Calculated properties

When BeCdZnSe₃ [No. 44] (ε_[010] = -2.4%, uniaxial) is calculated with PBEsol, the computed minimum vertical band gap is 1.279 eV.

We ran LDA (VWN) on Ca₂NCl (calcium nitride chloride) [No. 166] and found that its effective mass of electrons is 0.57 m_0.